Fm-3m YH2(111) on Fm-3m Au(111) was studied in r²SCAN+rVV10, where its work of separation per unit area equals 2.28 J m-2, its shortest distance across the interface equals 2.37 Å and its work function of YH2 minus that of Au equals -2.34 eV.

Within r²SCAN with HSE06 band edges, Hf on InGaAs2(001) (remark: this method failed a lab check: a barrier's change between two contacts on one III–V crystal; this method failed a lab check: a barrier's change between two nitrides or other such compounds on Si or Ge) is found to have a ΦBn of -0.156 eV and a ΦBp of 0.675 eV.

InGaO3 (11-20) grown on Sr2In2O5 (100) was studied in r²SCAN+rVV10 with HSE06 band edges, where its valence band offset Ev(InGaO3) − Ev(Sr2In2O5) equals -2.19 eV and its conduction band offset Ec(InGaO3) − Ec(Sr2In2O5) equals -1.20 eV.

Within r²SCAN+rVV10 with HSE06 band edges, SrN2O6 (111) grown on Sb2Te3 (0001) is found to have a valence band offset Ev(SrN2O6) − Ev(Sb2Te3) of -4.66 eV and a conduction band offset Ec(SrN2O6) − Ec(Sb2Te3) of 0.908 eV.

I4/mcm Zr2Ni(211) on Fd-3m MgCu2(110) was studied in r²SCAN+rVV10, where its work of separation per unit area equals 3.24 J m-2, its shortest distance across the interface equals 2.30 Å and its work function of Zr2Ni minus that of MgCu2 equals -0.202 eV.

Within r²SCAN+rVV10 with HSE06 band edges, MgTiO3 (01-12) grown on Al6Ge5 (10-11) is found to have a valence band offset Ev(MgTiO3) − Ev(Al6Ge5) of -4.05 eV and a conduction band offset Ec(MgTiO3) − Ec(Al6Ge5) of 0.408 eV.

Within r²SCAN+rVV10, orthorhombic SrZrO3 (101) covered by LiCl (100) is found to have a work of separation per unit area of 0.879 J m-2, a shortest distance across the interface of 1.83 Å and an interfacial dipole of 2.16 eV.

Within r²SCAN+rVV10, MoN (10−10) covered by CuPd (110) is found to have an interface separation energy of 2.49 J m-2, a work of adhesion (limited to the metal's work of cohesion) of 2.49 J m-2, a contact angle (CA) of 74.0 deg and a vertical distance across the interface of 1.84 Å.